DFT results

Compound; Case; Functional; Shortest bond from adsorbate Co to surface Co [Å]
dicobalt hexacarbonyl tert-butylacetylene adsorbed on bare Co(0001); undissociated, 0.68 molecules/nm²; rev-vdW-DF2; 2.41